Simulation summary

Formula, Space group, Method, Remark, "Energy of mixing ΔE_mix (reference states: Cd2Sn2As3Sb and Zn2Sn2As3Sb, both in space group C2) [meV per atom]"
Zn3CdSn4As6Sb2, P1, PBEsol+D3, doubtful: it includes the strain energy of another functional's geometry, 3.859